When the band of the rock of CH3 bonded to C (the higher in wavenumber of 2 such; one mode per cell) at the reacting site after the step O-H* + Hf(MeCp)2Me(OMe) → O-Hf(MeCp)Me(OMe)* + MeCpH on SiO₂(101) (α-cristobalite, 4.9 single silanols/nm²) (1.6 nm² cell) is calculated with DFT (PBEsol) (remark: not checked against measurements; the product may have lower forms), the integrated IR absorption intensity per cell, polarised along the surface normal is 4.3 km/mol.